Cu3CaS3 [R-3] by r²SCAN => magnitude of CQ(Cu) 7.06 MHz, highest ν_NQR(Cu) 3.60 MHz, principal EFG component Vzz at the S site -1.68 ×10²¹ V/m², asymmetry parameter η of the S EFG tensor 0.38, magnitude of CQ(S) 2.82 MHz, highest ν_NQR(S) 1.44 MHz
RhYSi2 [Cmcm] by r²SCAN => N_4d(EF) of Y in states/(eV·Y atom) 0.59, N_4d(EF) of Rh in states/(eV·Rh atom) 0.33, N_3p(EF) of Si in states/(eV·Si atom) 0.27
NaCrPaS4 [Imma] by r²SCAN => magnetic polarization J 0.29 T, spin polarization P at the Fermi energy 100 %
Y3Ca3N5 [P-1] by r²SCAN => density of states effective mass for electrons 0.33 m₀, effective density of states in the conduction band at 300 K 4.7e+18 cm^-3, energy separation to the next conduction band 0.77 eV, hole effective mass 1.3 m₀, hole DOS mass mdh 3.7 m₀, effective DOS Nv (T = 300 K) 1.8e+20 cm^-3